DFT results

Q: What does PBE0-D3(BJ)//ωB97X-D3(BJ) give for the gas-phase reaction HfCl4 + cyclo[OSiH2OSiH2OSiH2] → Hf(OSiH2OSiH2OSiH2Cl)Cl3 (second reactant: a molecular model of a siloxane ring of three Si; surface modeled: silica) (remark: not checked against measurements; the new group bends back onto the metal, which a surface may not allow)?
A: The enthalpy change from reactants to products at 298 K is -29.8 kJ/mol.

Task: estimate the rev-vdW-DF2 result for B in place of one Ni atom 4.2 Å below the Al/Ni-terminated NiAl(110) surface (remark: this method missed its lab check on pure metals).
Answer: formation energy of substitutional B on the Ni site relative to BH$_{3}$(g) − 3/2 H$_{2}$(g) and ferromagnetic Ni(s) 1.70 eV

Task: estimate the r2SCAN result for an O atom (neighbours Ga at 1.86 Å (which has 3 O), Zn at 1.93 Å (4 O), In at 2.06 Å (5 O); 3.09 Å from the defect) at an O vacancy (charge +1; the missing O was bonded to 2 Ga and 1 Zn; nearest metals Zn at 1.8 Å, Ga at 1.9 Å, Ga at 2.3 Å, Ga at 2.9 Å and Ga at 3.6 Å) in amorphous mixed oxide of indium, gallium and zinc in the atomic proportions 1:2:1 (remark: not checked against measurements; a learned potential made the glass; this form is never the stable one in HSE06).
Answer: ¹⁷O isotropic hyperfine coupling constant -53.2 MHz, ¹⁷O hyperfine principal value (smallest in magnitude) -42.7 MHz, ¹⁷O hyperfine principal value (intermediate in magnitude) -43.1 MHz and oxygen-17 principal hyperfine parameter A of largest magnitude -73.7 MHz

Q: What does scalar-relativistic MP2 give for the B–Cd pair (neutral atoms, isolated) (pair energy minus the sum of the isolated-atom energies, lowest state found) (remark: not checked against measurements)?
A: The interatomic potential at 0.4 Å is 947.3 eV, the interatomic potential at 0.45 Å is 696.1 eV, the interatomic potential at 0.5 Å is 526.1 eV, the interatomic potential at 0.6 Å is 307.9 eV, the interatomic potential at 0.7 Å is 178.6 eV and the interatomic potential at 0.8 Å is 106.0 eV.

Task: estimate the r2SCAN+rVV10 result for N2O adsorbed on Ru(0001), with a quarter layer of O in hcp hollows (2×2) (coverage 0.99 per nm², intact) (remark: at best metastable, as a reacted form is lower in r2SCAN+rVV10).
Answer: shortest N-Ru bond length between adsorbate and surface 2.04 Å, largest N-N bond length change, adsorbed minus free molecule 0.003 Å and largest change in N-O bond length on adsorption -0.001 Å

Q: What does rev-vdW-DF2//r2SCAN+rVV10 give for the removal of one surface atom as SiH4(g) on 4H-SiC(0001), with one H on each top Si atom, after adsorbing 12.2 H per nm² (lateral cell area of 0.98 nm²) (remark: not checked against measurements; a rebuilt layer, which a real surface needn't reach; an upper bound; on the hexagonally stacked one of this polytype's two terraces)?
A: The lowest removal energy found among the sites, with any ligands supplied by the surface is 2.41 eV.

Q: What does ωB97M-V//ωB97X-D3(BJ) give for electron-attachment-induced SiH$_{3}$ loss from gas-phase GeH$_{3}$(SiH$_{3}$) giving GeH$_{3}$⁻ (remark: not checked against measurements)?
A: The thermochemical threshold E$_{th}$(0 K) is 1.47 eV.

Q: What does RPBE//r2SCAN+rVV10 give for the reaction Hf(OiPr)4 → C12H27HfO4* + H* (by C-H scission; Hf(OiPr)4 = tetraisopropoxohafnium) on clean (110) facet of W (lateral cell area: 1.48 nm²) (remark: r2SCAN+rVV10 missed its lab check on barriers)?
A: The activation barrier relative to the adsorbed state is 0.77 eV and the apparent activation energy relative to the separated reactants is 0.76 eV.

Task: estimate the PBEsol result for boron atoms inserted at random interstitial positions in cubic Ta (tantalum metal) (Im$\bar{3}$m, No. 229) (c = 6.0/100 per lattice site).
Answer: density of states at the Fermi level 1.1 states/(eV atom)

Q: What does transition-state theory on r2SCAN+rVV10 give for tricarbonyl(trimethylenemethane)ruthenium adsorbed on a full inhibitor layer of (dimethylamino)trimethylsilane (bound by SiMe3(NMe2) → SiC5H14N* + ½ H2; 2.0 per nm²), less one molecule per cell, on clean (110) facet of Mo (10 Pa gas pressure, 1.54 nm² cell) (remark: not checked against measurements; the adsorbed molecule has taken so much charge that it has all but reacted; with estimated vibrations)?
A: The lg θ$_{eq}$ for molecular adsorption at 250 °C, with no reactions considered is 0.0.

Q: What does r2SCAN give for a Zn atom (bonded to 4 O at 1.94 to 2.08 Å) (the higher in coupling of 2 such) in amorphous mixed oxide of indium, gallium and zinc in the atomic proportions 2:1:2 (no defects, quench #1) (remark: such values missed their lab check; a learned potential made the glass)?
A: The nuclear quadrupole coupling constant C_Q of ⁶⁷Zn is 28.5 MHz and the electric field gradient asymmetry parameter is 0.86.

Q: What does harmonic transition-state theory on optB88-vdW//rev-vdW-DF2 give for cleavage of hydrogen from surface-bound HN(CH$_{3}$)$_{2}$, with N(CH$_{3}$)$_{2}$ and H both staying adsorbed, on tetragonal WSi$_{2}$(112) terminated by silicon (remark: the same calculation in rev-vdW-DF2 missed its lab check on barriers)?
A: The log10(k$_{1}$/s⁻¹), forward step, T = 200 °C is 4.6, the log10(k$_{1}$/s⁻¹), forward step, T = 300 °C is 6.1, the log10(k$_{1}$/s⁻¹), forward step, T = 400 °C is 7.1, the log10 of the reverse rate coefficient in s⁻¹ per surface site at 300 °C, for unit coverages of the reacting species is -0.5 and the log10 of the reactive sticking probability at 300 °C is 0.0.

Task: estimate the ωB97M-V//ωB97X-D3(BJ) result for gaseous Ga(PH3) (name: (phosphine)gallium) (remark: not checked against measurements).
Answer: vertical ionization energy 5.43 eV, adiabatic ionization energy 5.29 eV, vertical first electron affinity 0.11 eV, electron affinity (adiabatic) 0.23 eV and anion VDE 0.28 eV

Task: estimate the RPBE//rev-vdW-DF2 result for SiO adsorbed on Al-terminated theta-CuAl$_{2}$(001) (remark: the same calculation in rev-vdW-DF2 missed its lab check).
Answer: adsorption energy ΔE$_{ads}$ (exothermic negative) -2.17 eV and ΔE$_{form}$ with H$_{2}$O, SiH$_{4}$ and H$_{2}$ gases as the energy reference -0.82 eV

Task: estimate the rev-vdW-DF2//r2SCAN+rVV10 result for the etch step (*Si)SiHF2 + HF(g) + H2O(g) → *SiH + H2O(g) + SiHF3(g) (HF breaking the last Si-Si back bond, with H2O as the proton's relay) on Si(111) terminated with one H per outermost Si atom (lateral cell area of 1.15 nm²) (remark: not checked against measurements).
Answer: E$_{coads}$ of both molecules before reaction (negative if bound) -0.76 eV, energy of reaction between the separated reactants and the separated products -1.30 eV, ΔE$_{rxn}$ (separated reactants → adsorbed products, before desorption) -1.61 eV and total desorption energy of both volatile products 0.31 eV

Q: What does r2SCAN ΔSCF on r2SCAN+rVV10 geometries give for a Hf atom (bonded to 4 N, and to 3 N of the surface) of intact adsorbed Hf(NMe2)4 on beta-Si$_{3}$N$_{4}$ (0001) (clean surface) (0.67 nm⁻² coverage) (remark: its lab check passed, but had no case like this; the surface is metastable, as it has a lower form; partly dissociated, with a bond stretched by over 18%; its calibration, in a metal, may not carry over; less sure, as electrons probably drifted into a level that the hole pulls down; less sure for a transition metal in a compound)?
A: The binding energy E$_{b}$ of the hafnium 4f7/2 level with respect to the vacuum level of the surface without adsorbates (calibrated to one measured line) is 22.11 eV.

Task: estimate the ωB97X-D3(BJ) result for gaseous Hf(GeH3)Cl3⁻ (doublet, anion of: trichloro(germyl)hafnium).
Answer: Hf–Ge separation 2.736 Å, length of the shortest bond between central Hf and ligand Cl 2.404 Å, max. central atom-ligand distance d(Hf-Cl) 2.410 Å, smallest ∠(Cl–Hf–Cl) 104 degrees, widest angle at hafnium between two Hf–Cl bonds 135 degrees and minimum bond angle θ(Cl–Hf–Ge) 93 degrees

Q: What does r2SCAN give for bulk Ge (Fd-3m) containing Sn_Ge defects at a site fraction of 1.56% (6.8×10²⁰ cm⁻³) (neutral dopants arranged periodically, fixed undoped r2SCAN cell, without spin-orbit interaction, E$_{c}$ evaluated at L) (remark: not checked against measurements)?
A: The VBM shift upon doping, with host-core alignment is 0.021 eV, the valence-band-edge spectral weight after doping is 99 %, the Sn character of the VBM is 2.4 %, the ΔE$_{CBM}$ (doped minus undoped, host cores aligned) is 0.019 eV, the spectral weight retained by the conduction band edge is 98 % and the CBM weight on Sn is 1.0 %.

Task: estimate the HSE06 result for a sulfur dopant on an oxygen site in alpha-aluminum oxide (spin magnetic moments of 1 and 0 μB in charge states +3 and +2, respectively, metastable in charge state +3) (remark: one charge is never the lowest (negative U)).
Answer: (3+/2+) charge transition level above the VBM 0.47 eV and (3+/2+) charge transition level below the CBM 7.64 eV

Q: What does scalar-relativistic MP2 give for an isolated pair of neutral Xe and Os atoms (lowest electronic state found, head-on collision, by centre-of-mass energy) (remark: not checked against measurements; lacks spin-orbit coupling, which matters here)?
A: The distance of closest approach at 1 eV is 2.450 Å, the distance of closest approach at 10 eV is 1.832 Å, the distance of closest approach at 30 eV is 1.571 Å and the distance of closest approach at 100 eV is 1.283 Å.

Task: estimate the r2SCAN+rVV10 on rescaled rev-vdW-DF2 geometries result for Cu(110) with one top-layer Cu atom replaced by N (optimized geometry has N off its nominal site) (remark: the same calculation in rev-vdW-DF2 missed its lab check on pure metals).
Answer: substitution energy E$_{sub}$ with NH$_{3}$ gas minus 3/2 H$_{2}$ as the N reservoir and solid Cu as the Cu reservoir 2.41 eV and segregation energy E$_{seg}$ with respect to the same type of site at a depth of 3.7 Å (negative if this site is favoured) -1.31 eV

Q: What does HSE06 give for a fluorine dopant on an oxygen site paired with an oxygen vacancy in A-type lanthana (in the lowest-lying minimum on its diffusion path) (remark: the pair may not be bound; a rival form or path lies close; not checked against measurements)?
A: The relaxation volume of the defect with charge +3, electron chemical potential at the VBM is 8.6 Å3 and the relaxation volume (charge state +3, electron reservoir at the CBM) is 11.1 Å3.

Task: estimate the RPBE at r2SCAN's lattice result for a carbon dopant on an oxygen site paired with a hydrogen interstitial defect in monoclinic ordered Hf$_{0.5}$Zr$_{0.5}$O$_{2}$ (Pc, No. 7) (polar orthorhombic phase, Hf and Zr in alternate (001) planes, charge +1, at a 3-fold site of O, C1 symmetry, local vibrational mode: the 2nd highest of 4, a bend or wag of H across its bond to C) (remark: the structure may be metastable in r2SCAN).
Answer: wave number within the harmonic approximation 1206 cm-1

Task: estimate the ωB97X-D3(BJ) result for gaseous Te(NMe2)2⁺ (doublet, cation of: bis(dimethylamido)tellurium).
Answer: Hirshfeld charge on Te 0.57 e, q$_{min}$ (Hirshfeld, one NMe2 ligand) 0.11 e, highest charge on one dimethylamino ligand from Hirshfeld population analysis 0.31 e, Hirshfeld spin population on the Te atom 0.42, minimum Hirshfeld spin population on a single dimethylamido ligand 0.03 and max. Hirshfeld spin on one NMe2 ligand 0.55